[optB88-vdW] intermetallic PtAu in R-3m, +1.6% biaxial strain in the (0001) plane, other dimensions held: calculated band gap = 0.0 eV; vs expt.: unstrained Au0.5Pt0.5 (alloy): band gap = 0 eV (metallic, no gap)
[DFT (PBEsol)] Na2CoAlO4 in C2/m, -0.8% uniaxial strain along [001]: calculated band gap = 1.1 eV